Relaxed structures from a DFT study of the aqueous cleavage of the Si-O bond of Si(NH2)(OH)2-OSiH3 (a cluster model of silicon oxynitride) by HF2⁻ with NH4⁺; 3 further explicit waters, its parts already together

They can include metastable forms and fragments. Learned potentials proposed many of the starting structures.

The reactants' complex (2 F, 18 H, 2 N, 6 O and 2 Si atoms, singlet), relaxed in B3LYP-D4 in a continuum of water:
30
pbc="F F F"
N 1.042 -2.007 0.285
Si 1.231 -0.789 -1.048
O 1.392 0.641 -0.326
O -0.038 -0.96 -2.013
O 2.597 -1.264 -1.761
Si 3.907 -1.037 -2.736
F -1.047 -1.476 1.715
F -1.948 0.604 -1.929
N -2.886 0.045 0.526
O -1.745 2.385 1.864
O -0.169 0.55 3.088
O -0.517 2.392 -0.615
H 0.957 -2.966 -0.075
H 1.845 -2.013 0.927
H 0.669 1.348 -0.406
H -0.844 -0.319 -1.99
H 4.927 -2.044 -2.368
H 3.502 -1.218 -4.15
H 4.444 0.33 -2.538
H 0.165 -1.813 0.882
H -2.821 0.94 1.037
H -2.207 -0.629 0.971
H -1.126 1.829 -1.16
H -3.84 -0.32 0.579
H -1.164 1.795 2.413
H -1.913 3.175 2.398
H -0.498 -0.266 2.618
H -0.34 0.393 4.028
H -0.965 2.48 0.259
H -2.61 0.215 -0.475

The products' complex (2 F, 18 H, 2 N, 6 O and 2 Si atoms, singlet), relaxed in B3LYP-D4 in a continuum of water:
30
pbc="F F F"
N 0.017 -0.95 1.87
Si -0.51 -2.046 0.332
O -2.009 -1.295 0.46
O 0.641 -1.332 -0.641
O -0.211 0.167 -2.689
Si 0.89 0.866 -3.709
F 0.279 1.878 1.247
F -1.035 -3.025 -0.96
N -1.648 1.439 -0.498
O 0.315 2.189 3.855
O -0.117 -3.36 1.283
O 2.267 0.674 0.103
H 0.013 0.068 1.687
H -0.613 -1.115 2.66
H -2.67 -1.653 -0.151
H -1.211 1.2 -1.407
H 0.106 1.556 -4.759
H 1.771 -0.159 -4.325
H 1.737 1.856 -2.997
H 0.958 -1.182 2.2
H 2.944 0.486 0.769
H -2.354 2.17 -0.62
H -0.895 1.739 0.184
H -2.076 0.575 -0.124
H 0.302 2.073 2.869
H 1.579 1.225 0.57
H 1.278 -0.66 -0.281
H -0.267 -4.215 0.855
H 0.397 1.289 4.204
H 0.121 -0.459 -1.987

An intermediate (2 F, 18 H, 2 N, 6 O and 2 Si atoms, singlet), relaxed in B3LYP-D4 in a continuum of water:
30
pbc="F F F"
N -0.057 0.127 -1.404
Si 0.146 1.594 -0.161
O -1.313 1.122 0.515
O 1.597 0.9 0.304
O 0.132 2.632 -1.455
Si 0.248 4.264 -1.652
F -0.215 -2.566 -0.472
F 0.324 2.873 0.972
N -1.644 -1.567 1.519
O 1.871 -1.819 0.96
O -0.355 -3.255 -2.986
O 0.548 -1.822 3.357
H 0.717 0.109 -2.073
H -0.103 -0.822 -0.985
H -1.613 1.7 1.233
H 2.073 1.399 0.984
H 0.167 4.531 -3.108
H 1.541 4.776 -1.137
H -0.865 4.966 -0.968
H -0.91 0.24 -1.959
H -1.7 -0.571 1.236
H -2.575 -1.934 1.735
H -1.015 -1.647 2.344
H -1.197 -2.09 0.72
H 1.139 -2.191 0.404
H 1.862 -0.865 0.728
H -0.304 -3.038 -2.017
H -0.399 -4.222 -3.024
H 0.781 -1.018 3.845
H 1.119 -1.807 2.544

An intermediate (2 F, 18 H, 2 N, 6 O and 2 Si atoms, singlet), relaxed in B3LYP-D4 in a continuum of water:
30
pbc="F F F"
N 0.546 -0.287 2.992
Si -0.157 0.395 1.256
O -0.738 1.832 2.055
O 1.4 1.154 0.985
O -0.834 0.822 -0.318
Si -1.405 2.275 -0.805
F -1.627 -0.455 1.683
F 0.455 -1.054 0.6
N 1.607 -1.832 -1.937
O 2.585 0.707 -1.339
O -1.127 -1.213 -2.022
O -2.676 -2.382 0.039
H 0.693 0.475 3.659
H 1.444 -0.763 2.874
H -1.655 1.749 2.349
H 0.579 -1.685 -2.064
H -0.422 3.374 -0.621
H -1.693 2.161 -2.26
H -2.671 2.662 -0.128
H -0.093 -0.954 3.434
H 2.154 0.9 -0.453
H 2.017 -2.242 -2.783
H 1.758 -2.463 -1.145
H 2.052 -0.902 -1.728
H 3.538 0.765 -1.178
H -1.52 -0.865 -2.837
H 1.387 2.094 1.209
H -1.027 -0.428 -1.411
H -2.333 -1.73 0.685
H -2.235 -2.109 -0.792

An intermediate (2 F, 18 H, 2 N, 6 O and 2 Si atoms, singlet), relaxed in B3LYP-D4 in a continuum of water:
30
pbc="F F F"
N 1.413 -0.987 -1.262
Si 0.853 0.286 0.121
O 0.262 1.508 1.219
O -0.257 -0.893 0.721
O 2.177 -0.234 1.1
Si 3.659 0.37 1.395
F -2.936 0.698 -0.749
F 1.787 1.46 -0.722
N -2.396 1.3 1.786
O -2.423 -1.909 -0.536
O -0.511 0.747 -1.175
O -0.865 -2.292 -2.768
H 0.63 -1.374 -1.812
H 1.892 -1.78 -0.827
H 0.638 2.384 1.061
H -2.835 2.151 2.149
H 4.546 0.294 0.201
H 3.617 1.789 1.841
H 4.284 -0.435 2.477
H 2.074 -0.573 -1.924
H -2.817 -1.016 -0.682
H -2.774 1.067 0.83
H -1.352 1.439 1.672
H -2.577 0.527 2.433
H -1.615 -1.671 -0.015
H -0.317 1.59 -1.612
H 0.059 -1.306 1.535
H -1.529 0.728 -0.977
H -1.5 -2.171 -2.017
H -1.188 -1.699 -3.463

An intermediate (2 F, 18 H, 2 N, 6 O and 2 Si atoms, singlet), relaxed in B3LYP-D4 in a continuum of water:
30
pbc="F F F"
N 0.074 1.763 1.497
Si 0.84 0.2 0.48
O 0.245 0.905 -1.009
O -0.753 -0.57 0.658
O 1.337 -0.439 2.038
Si 2.662 -0.202 2.951
F -3.428 -0.637 -2.264
F 2.275 1.176 0.38
N -2.322 1.658 -1.458
O -1.759 -1.948 -1.2
O 1.599 -1.126 -0.4
O 0.477 -2.113 -2.561
H -0.483 1.456 2.299
H -0.536 2.339 0.913
H 0.913 1.443 -1.453
H -2.382 2.407 -2.154
H 2.533 -1.031 4.18
H 3.92 -0.608 2.266
H 2.814 1.216 3.382
H 0.806 2.379 1.859
H -2.534 -1.354 -1.711
H -1.305 1.407 -1.279
H -2.754 1.984 -0.588
H -2.831 0.802 -1.806
H -1.361 -1.377 -0.421
H 0.971 -1.757 -1.756
H -0.801 -1.072 1.483
H 1.946 -1.803 0.195
H -0.979 -2.086 -1.823
H 0.815 -3.011 -2.698

An intermediate (2 F, 18 H, 2 N, 6 O and 2 Si atoms, singlet), relaxed in B3LYP-D4 in a continuum of water:
30
pbc="F F F"
N 1.557 -0.694 2.238
Si 0.714 0.375 0.759
O 0.028 1.38 -0.525
O -0.743 -0.572 0.943
O 0.194 1.475 2.036
Si 0.849 2.835 2.631
F -3.619 -0.852 -1.698
F 2.238 1.214 0.641
N -1.2 0.347 -2.685
O -2.01 -2.217 -0.613
O 1.335 -0.863 -0.347
O 0.125 -2.19 -2.273
H 1.64 -1.681 1.988
H 1.01 -0.639 3.099
H 0.631 2.088 -0.788
H -0.717 0.785 -1.836
H 1.093 3.874 1.591
H -0.097 3.416 3.624
H 2.139 2.596 3.337
H 2.499 -0.36 2.46
H -2.917 -1.49 -1.199
H -1.17 0.984 -3.486
H -0.71 -0.534 -2.912
H -2.18 0.117 -2.452
H -1.524 -1.591 0.021
H 0.639 -1.721 -1.544
H -1.366 -0.131 1.536
H 2.204 -0.609 -0.686
H -1.318 -2.412 -1.294
H 0.676 -2.929 -2.569
